First-principles data

According to GGA-PBEsol, Al3NPAs (11-20) in P3m1 (3.7 Å slab) has a conduction band minimum below the vacuum level of 3.89 eV.
At the PBE+D3 level, the (11-20) surface of SrAl2Si2 in P-3m1 (10.4 Å film) shows a conduction band minimum below the vacuum level of 3.46 eV.
According to DFT-LDA, InGa3O6 in R3 has a cell volume per atom of 10.1 Å³ per atom.
At the HSE06@PBE level, potassium hexachloropalladate (111) in Fm-3m (11.5 Å slab) shows an IP of 7.87 eV.
According to GGA-PBE, Ru3Ni in P-6m2 ((0001) biaxial strain, ε_∥ = +1%) has an electronic DOS in a window of about ±0.4 eV centered on the Fermi energy of 1.097 states/eV per atom.
At the GGA-PBE level, In3AlGaP5 in Cm shows a reciprocal of the direction-averaged inverse hole effective mass of 0.418 mₑ and a mixing energy relative to In3Al2P5 and In3Ga2P5 in the Imm2 structure of 0.621 meV per atom.
According to PBE0@PBE, a two-dimensional crystal of alpha-tellurium(I) iodide (1L) has a calculated smallest valence-to-conduction band gap at the same k-point of 2.207 eV. Measurements on bulk TeI (α, P-1) find an optical gap of 1.32 eV (optical).
According to GGA-PBEsol, Ga2AlAsSb2 (11-20) in P3m1 (4.2 Å slab) has a conduction band minimum below the vacuum level of 3.76 eV.
According to vdW-DF-C09, a two-dimensional crystal of VOClBr in Imm2 (3-layer) has a total magnetic moment per atom of 0.25 μB per atom.
According to PET-OMat-S (machine-learned potential), fcc gold (111) (21.6 Å slab) has a surface formation energy of 0.62 J m-2. When Au (Fm-3m) is measured, the mean surface energy is 1.39 J/m² (at melting point).
According to r²SCAN, WMoTe4 in Cm has a calculated smallest valence-to-conduction band gap at the same k-point of 1.072 eV.
According to PET-MAD-S 1.6 (machine-learned potential), Zr3NbB8 in P6/mmm has an E_f of -1.01 eV per atom.